DFT results

We ran PBE+rVV10L on BaSrZrTiO6 (space group Pmmm) (remark: doubtful: it includes the strain energy of another functional's geometry) and found that its mixing enthalpy with respect to P4/mmm Ba<sub>2</sub>ZrTiO<sub>6</sub> and P4/mmm Sr<sub>2</sub>ZrTiO<sub>6</sub> is 2.754 meV atom⁻¹.